Computed values

We ran HSE06 ΔSCF on r2SCAN+rVV10 geometries on a C atom (in C11H21O2; bonded to H, O and 2 C) of reacted 2,2,6,6-tetramethyl-3,5-heptanedione (enol) (turned into C11H21O2 (with H from the slab, on Si)) on H/Si(100)-(2×1) (1 ML, one H per dimer atom) (adsorption density 0.42 nm⁻²) (remark: not checked against measurements; other products may be lower) and found that its core-level C 1s binding-energy shift (relative to C bonded to O and 2 C in gaseous Hthd, 1.25, 1.43 and 1.53 Å from its heavy neighbours) is -1.68 eV.

We ran scalar-relativistic r2SCAN on an isolated pair of neutral Ne and Ca atoms (lowest electronic state found, positive if the Ca end is positive) and found that its net electric dipole at a pair distance of 1.5 Å is -1.40 D, its net electric dipole at a pair distance of 1.6 Å is -1.53 D, its net electric dipole at a pair distance of 1.8 Å is -1.76 D, its net electric dipole at a pair distance of 2 Å is -1.90 D, its net electric dipole at a pair distance of 2.2 Å is -1.92 D and its net electric dipole at a pair distance of 2.4 Å is -1.81 D.

We ran ωB97X-D3(BJ) on gaseous SnOCl2 (name: dichlorooxotin) and found that its Sn–O distance is 1.807 Å, its tin–chlorine distance (centre to ligand) is 2.281 Å, its Cl–Sn–Cl interatomic angle is 103 ° and its Cl-Sn-O bond angle is 128 °.

When an As-on-Al substitution in wurtzite AlN (charge -3, spin 1/2, about C1 symmetry, nucleus: N with 4 Al at 1.86 to 1.94 Å, 3.17 Å from the atom with the most spin) is calculated with HSE06 hybrid DFT (remark: this charge is never the stable one), the ¹⁴N Fermi contact hyperfine constant is 19.4 MHz, the ¹⁴N anisotropic hyperfine constant b (A∥ = a + 2b) is 1.89 MHz, the ¹⁴N quadrupole coupling constant e²qQ/h is -0.19 MHz, the electric field gradient asymmetry parameter is 0.37, the spin density integrated over the atom's Voronoi cell is 0.048 electrons and the s-projected spin magnetization within the atom's PAW sphere is 0.006 electrons.

When a vanadium-on-Hf substitution in ferroelectric orthorhombic HfO₂ is calculated with G₀W₀@r2SCAN + r2SCAN relaxation energies (remark: less sure for a partly filled d or f shell; the host's gap may be too narrow; not converged with the cell's size; not checked against measurements), the trap level Et − Ev (+/0) is 2.06 eV.

We ran r2SCAN+rVV10//rev-vdW-DF2 on CH2CCH adsorbed on Co/Si-terminated CoSi2(110) (remark: the same calculation in rev-vdW-DF2 missed its lab check) and found that its formation energy w.r.t. CH₄(g) + H₂(g) is 3.41 eV.

We ran transition-state theory on optB88-vdW//r2SCAN+rVV10 on the reaction O-H* + Hf(OtBu)4 → O-Hf(OtBu)3* + tBuOH (Hf(OtBu)4 = tetrakis(tert-butoxo)hafnium) at a full inhibitor layer of acetic acid (bound by AcOH + OH* → C2H3O2* + H2O; 3.4 per nm²) on amorphous SiO₂ surface with an OH density of 4.1 nm⁻² (1.45 nm² supercell, gas pressure 10 Pa) (remark: not checked against measurements; an unconfirmed saddle; one patch of a glass that a learned potential made; the slab has a lower form; with estimated vibrations) and found that its Arrhenius activation energy at 250 °C, relative to the adsorbed state is 0.71 eV, its log k (base 10, k in s⁻¹) for the surface reaction from the adsorbed state at 250 °C is 6.2 and its lg of the reactive collision probability at the surface at 250 °C is -2.3.

We ran optB88-vdW//r2SCAN+rVV10 on bis(cyclopentadienyl)dihydridomolybdenum adsorbed on a full inhibitor layer of acetic acid (bound by AcOH → C2H3O* + O* + ½ H2; 3.9 per nm²) on pristine Mo(110) (in-plane cell area 1.54 nm²) (remark: not checked against measurements) and found that its adsorption energy for molecular (undissociated) adsorption, negative if favorable is -0.24 eV.

We ran r2SCAN meta-GGA on an O atom (neighbours Ga at 1.81 Å (which has 4 O), Zn at 1.90 Å (4 O), Zn at 1.95 Å (3 O); 2.83 Å from the defect) at an O vacancy (charge +1; the missing O was bonded to 1 Ga and 3 Zn; nearest metals Zn at 1.4 Å, Zn at 2.1 Å, Zn at 2.2 Å, Ga at 2.3 Å and Zn at 3.4 Å) in amorphous gallium zinc oxide with an atomic Ga:Zn ratio of 1:5 (remark: not checked against measurements; a learned potential made the glass; this form is never the stable one in HSE06) and found that its contact hyperfine parameter for O-17 is -37.8 MHz, its ¹⁷O HFC tensor principal value of least magnitude is -29.2 MHz, its ¹⁷O hyperfine coupling Ayy (intermediate-magnitude principal value) is -29.3 MHz and its largest-magnitude principal value of the ¹⁷O hyperfine tensor is -54.8 MHz.

We ran r2SCAN+rVV10 on a free-standing (110)-cut membrane of rutile-structured TiO₂ (P42/mnm) comprising 4 cationic layers (2×1 supercell, 2 HCl adsorbed on each surface per 38 Å² cell) (remark: not checked against measurements) and found that its average bond length d_avg in cation layer 1 from the surface (mean of both sides of the slab) is 1.986 Å and its average bond length d_avg in cation layer 2 from the surface (mean of both sides of the slab) is 1.951 Å.

When CH₃CH(a) → CH₃(a) + CH(a) on the cobalt (0001) surface is calculated with RPBE//rev-vdW-DF2, the intrinsic activation energy of the surface step, from the adsorbed reactant is 1.10 eV.

When an O atom (bonded to 2 In and 1 Ga; 3.92 Å from the defect) at an O vacancy (charge +2; the missing O was bonded to 3 In; nearest metals In at 2.3 Å, In at 2.4 Å, In at 2.5 Å, In at 2.8 Å and Ga at 3.7 Å) in amorphous indium gallium oxide with an atomic In:Ga ratio of 3:1 is calculated with r2SCAN meta-GGA (remark: such values missed their lab check; a learned potential made the glass), the ¹⁷O quadrupole coupling constant (C_Q) is -4.10 MHz and the quadrupolar asymmetry parameter ηQ is 0.75.